At the DFT-r2SCAN level, the (010) surface of Y2Ni2Sn (Immm) (5.6 Å film) shows a γ$_{surf}$ of 1.27 J/m^2.
According to HSEsol, the (001) surface of YAu2 (I4/mmm) (13.4 Å film) has a work function Φ of 4.74 eV.
At the BEEF-vdW level, the (010) surface of PbCdSnTe3 (Imm2) (12.6 Å film) shows a valence band maximum below the vacuum level of 4.44 eV.
At the DFT-HSE06 level, Zr$_3$GeO$_8$ (I$\bar{4}$2m) shows a calculated max. energy gap near E$_F$ of 5.733 eV and a calculated ε(lowest unoccupied) − ε(highest occupied) of 5.733 eV.